HSE06 run on tetragonal NbW2Al in P4/mmm finished: density of states within about 0.4 eV of the Fermi level = 0.519 states/eV per atom, shear modulus (Hill average) = 75.94 GPa, Young's modulus (Hill average) = 205.1 GPa, elastic constant C11 = 348.3 GPa, elastic constant C12 = 146.8 GPa, elastic constant C13 = 211.1 GPa
PBEsol run on orthorhombic LaYIr2As2 in Pmm2, m/n superlattice, m = 2, n = 2 finished: density of states within about 0.4 eV of the Fermi level = 0.570 states/eV per atom
WC+SOC run on hexagonal niobium diboride finished: density of states within about 0.4 eV of the Fermi level = 0.348 states/eV per atom
r2SCAN run on C11b Cr2Al in I4/mmm finished: density of states within about 0.4 eV of the Fermi level = 0.710 states/eV per atom, shear modulus (Hill average) = 114.8 GPa, elastic constant C11 = 376.2 GPa, elastic constant C12 = 123.0 GPa, elastic constant C13 = 126.7 GPa, elastic constant C33 = 303.4 GPa
PBEsol run on tetragonal Ta4VWMn2 in P4/mmm, m/n superlattice, m = 2, n = 2 finished: density of states within about 0.4 eV of the Fermi level = 0.745 states/eV per atom
r2SCAN run on orthorhombic TiPtSi2 in Cmcm finished: density of states within about 0.4 eV of the Fermi level = 0.312 states/eV per atom
BEEF-vdW run on tetragonal Hf2Ti2Fe3Ir in P4mm, m/n superlattice, m = 2, n = 2 (remark: doubtful: the cells may be in different spin or electronic states, so their differences needn't come from the stated change) finished: density of states within about 0.4 eV of the Fermi level = 0.729 states/eV per atom, spin polarisation near the Fermi level = 6.99 %, largest spin moment on one atom = 0.627 μB, magnetocrystalline anisotropy (positive for an easy axis) = -0.001 meV/atom, magnetocrystalline anisotropy per volume (positive for an easy axis) = -0.015 MJ/m³, orbital moment of the most magnetic element = 0.004 μB
HISS run on Cr2Co in Fd-3m finished: density of states within about 0.4 eV of the Fermi level = 0.434 states/eV per atom
rSCAN run on ZrSnS2TeSe in Cc, 1 + 1 superlattice finished: density of states within about 0.4 eV of the Fermi level = 0.197 states/eV per atom
r2SCAN run on tetragonal TiNbMoRu4Ag in P4/mmm, m/n superlattice, m = 1, n = 1 finished: density of states within about 0.4 eV of the Fermi level = 0.497 states/eV per atom
TM run on NbNi in Pmma finished: density of states within about 0.4 eV of the Fermi level = 0.993 states/eV per atom
WC run on Nb10CuAg in Cmmm, 1 + 1 superlattice finished: density of states within about 0.4 eV of the Fermi level = 1.010 states/eV per atom
r2SCAN run on hexagonal TlCuO2 in P63/mmc finished: density of states within about 0.4 eV of the Fermi level = 0.598 states/eV per atom
r2SCAN+rVV10 run on 1T-CrTe2 in P-3m1 finished: density of states within about 0.4 eV of the Fermi level = 0.467 states/eV per atom, spin polarisation near the Fermi level = 30.96 %, largest spin moment on one atom = 3.072 μB, orbital moment of the most magnetic element = 0.005 μB
MGGAC run on MoRh2Al3 in P4/mmm (remark: doubtful: the cells may be in different spin or electronic states, so their differences needn't come from the stated change) finished: density of states within about 0.4 eV of the Fermi level = 0.489 states/eV per atom
PBEsol run on tetragonal Hf2TaNbMn4 in P4/mmm, m/n superlattice, m = 1, n = 1 finished: density of states within about 0.4 eV of the Fermi level = 0.840 states/eV per atom, spin polarisation near the Fermi level = -17.96 %, largest spin moment on one atom = 0.300 μB
PBEsol run on orthorhombic SnGeSi2C2 in Pmm2, m/n superlattice, m = 2, n = 2 finished: density of states within about 0.4 eV of the Fermi level = 0.252 states/eV per atom
LDA run on hexagonal MgAlB4 in P6/mmm, m/n superlattice, m = 1, n = 1 finished: density of states within about 0.4 eV of the Fermi level = 0.116 states/eV per atom
optB88-vdW run on HfRuSi in P-6m2 finished: density of states within about 0.4 eV of the Fermi level = 0.702 states/eV per atom
PBEsol run on Mn3Co in P-6m2 finished: density of states within about 0.4 eV of the Fermi level = 1.336 states/eV per atom
rSCAN run on rhombohedral Ga2AlInO4 in R-3m, m/n superlattice, m = 1, n = 1 finished: density of states within about 0.4 eV of the Fermi level = 0.062 states/eV per atom
MS-PBEl run on pyrite-type iridium dioxide finished: density of states within about 0.4 eV of the Fermi level = 0.621 states/eV per atom
r2SCAN run on hexagonal Ru3Ir in P63/mmc finished: density of states within about 0.4 eV of the Fermi level = 0.826 states/eV per atom
r2SCAN run on monoclinic IrGaSi in P2/c, m/n superlattice, m = 2, n = 2 finished: density of states within about 0.4 eV of the Fermi level = 0.259 states/eV per atom
r2SCAN run on orthorhombic TaTiSi4 in F222, m/n superlattice, m = 1, n = 1 finished: density of states within about 0.4 eV of the Fermi level = 0.266 states/eV per atom, shear modulus (Hill average) = 133.1 GPa, Young's modulus (Hill average) = 316.6 GPa, Poisson's ratio (Hill average) = 0.190, longitudinal speed of sound in a polycrystal = 7.230 km/s, transverse speed of sound in a polycrystal = 4.474 km/s
PBEsol run on CuNi in P-3m1, 4 + 4 superlattice finished: density of states within about 0.4 eV of the Fermi level = 1.016 states/eV per atom, spin polarisation near the Fermi level = -49.47 %, largest spin moment on one atom = 0.639 μB
LDA run on Co2ZrSi2 in I4/mmm finished: density of states within about 0.4 eV of the Fermi level = 0.598 states/eV per atom
r2SCAN run on InGaBiAs in Pmm2, 1 + 1 superlattice finished: density of states within about 0.4 eV of the Fermi level = 0.082 states/eV per atom
PBEsol run on tetragonal CaPd2SnSi in I4mm finished: density of states within about 0.4 eV of the Fermi level = 0.507 states/eV per atom, highest zone-centre vibration of the computed cell = 324.5 cm⁻¹
MS-B86bl run on orthorhombic Nb5RuSiGe in Pmm2, m/n superlattice, m = 1, n = 1 finished: density of states within about 0.4 eV of the Fermi level = 0.517 states/eV per atom
r2SCAN-L run on hexagonal trinickel carbide in P6322 finished: density of states within about 0.4 eV of the Fermi level = 0.681 states/eV per atom
r2SCAN run on hexagonal SrHgBi in P63mc (remark: doubtful) finished: density of states within about 0.4 eV of the Fermi level = 0.399 states/eV per atom, highest zone-centre vibration of the computed cell = 121.9 cm⁻¹